Calculated properties

compound, symmetry, case, theory, formation energy [eV/atom]
yttrium platinum germanide YPtGe₂, No. 71, -, r²SCAN, -0.9
indium tin sulfide In₄SnS₄, No. 205, -, r²SCAN, -0.7
LiCu, Fd-3m, -, r²SCAN, 0.0
HfZr₁₂Al₃ intermetallic, No. 123, -, r²SCAN, -0.2
calcium bismuth selenide CaBi₂Se₄, No. 6, NSP calculation, r²SCAN, -0.9
yttrium silver sulfide Y₂AgS, No. 11, NSP calculation, r²SCAN, -1.2
BaIn₂Bi intermetallic, No. 63, -, r²SCAN+rVV10, -0.6
calcium cerium nitride CaCe₂N₃, No. 194, -, r²SCAN, -1.5